Formula, Space group, Case, Theory, Result
MnAl12, Im-3, "Fe substituting for Mn, 1 in 4", HISS, density of states within about 0.4 eV of the Fermi energy 0.208 states/eV per atom
HfAgZn, I4mm, -, PBEsol, density of states within about 0.4 eV of the Fermi energy 0.739 states/eV per atom
MgAg3ZnGa, P21/m, "neutral Ga on the Zn site, 36-atom cell", HISS, density of states within about 0.4 eV of the Fermi energy 0.200 states/eV per atom
TiNbMnRu, P4mm, "Re substituting for Mn, 1 in 8", HSE12s, density of states within about 0.4 eV of the Fermi energy 0.233 states/eV per atom
Sr2AgZn, P4/mmm, "neutral vacant Zn site, 32-atom cell", N12, density of states within about 0.4 eV of the Fermi energy 0.759 states/eV per atom
Mo2Ru3Ni, P-6m2, "W substituting for Mo, 25% W", HISS, density of states within about 0.4 eV of the Fermi energy 0.601 states/eV per atom; degree of spin polarisation around EF -3.12 %
Zr2Ti3CrN6, Amm2, "neutral vacant N site (site 3 of 6), 24-atom cell", r²SCAN, density of states within about 0.4 eV of the Fermi energy 0.365 states/eV per atom; degree of spin polarisation around EF -0.51 %; total magnetic moment per cell 5.499 μ_B; maximum local spin moment 2.866 μ_B
HfTa4C2N2, C2/m, -, PBEsol, density of states within about 0.4 eV of the Fermi energy 0.392 states/eV per atom; ΔH_mix relative to HfTa4N4 (I4/m) and HfTa4C4 (I4/m) -1.781 meV per atom
PrRu2P2, I4/mmm, "Y substituting for Pr, 1 in 5", r2SCAN+SOC, density of states within about 0.4 eV of the Fermi energy 0.569 states/eV per atom; total magnetic moment per cell 8.956 μ_B; maximum local spin moment 1.966 μ_B; maximum on-site orbital magnetic moment (absolute value) 0.447 μ_B
Ta2V3Sn, P63/mmc, -, HSEsol, density of states within about 0.4 eV of the Fermi energy 0.839 states/eV per atom; C11 194.6 GPa; C12 149.9 GPa; C13 205.8 GPa; C33 318.4 GPa; C44 -39.17 GPa
La2Zn2Al3, P21/m, "neutral vacant La site (12-fold site), 28-atom cell", OFR2, density of states within about 0.4 eV of the Fermi energy 0.645 states/eV per atom
ZrTiZn4, F-43m, "Ni substituting for Zn, 1 in 16", PBEsol, density of states within about 0.4 eV of the Fermi energy 0.729 states/eV per atom; degree of spin polarisation around EF -3.86 %; maximum local spin moment 1.213 μ_B